DFT results

| crystal | symmetry | theory | remark | maximum zone-center phonon frequency (no LO-TO splitting) [1/cm] |
|---|---|---|---|---|
| AuCo₂Hf | P4/mmm | r²SCAN | without LO-TO splitting | 250 |